* Zr5O2N5 (space group C2/m): r2SCAN V/N 12.0 Å³/atom
* CaLu2Te4 (space group R-3m): r²SCAN+rVV10 V/N 32.5 Å³/atom
* YbCN2 (space group R-3m): r2SCAN V/N 14.1 Å³/atom
* LiIrO4 (space group Cmmm): r2SCAN V/N 10.7 Å³/atom